Simulation summary

compound & method & interlayer distance at the interface [Å] \\
\hline
Cd(0001) on CaWO4(001) (scheelite structure) & r²SCAN+rVV10 & 2.77 \\
Ta(110) coating on Al₂O₃(0001) (corundum structure) & r²SCAN+rVV10 & 2.11 \\
Cu(001) coating on MgO(001) (rock salt structure) & r²SCAN+rVV10 & 2.56 \\
Mo(110) coating on MgWO₄(010) (wolframite structure) & r²SCAN+rVV10 & 1.94 \\
Ti(0001) coating on Sr-ended SrHfO₃(101) (orthorhombic perovskite structure) & r²SCAN+rVV10 & 2.40 \\
Ce(111) on K-ended KMgF3(001) (cubic perovskite structure) & r²SCAN+rVV10 & 3.10 \\
Zr(0001) on YF3(001) (β-YF3 structure) & r²SCAN+rVV10 & 1.83 \\
Ir(111) coating on CuAlO₂(011̄2) (delafossite structure) & r²SCAN+rVV10 & 2.04 \\